Calculated properties

Formula  Symmetry  Method  Optical reflectivity R at 450 nm [%]  Optical reflectivity R at 550 nm [%]  Optical reflectivity R at 633 nm [%]  Optical reflectivity R at 650 nm [%]
RhRuMgGe  F$\bar{4}$3m  r2SCAN  48  47  44  43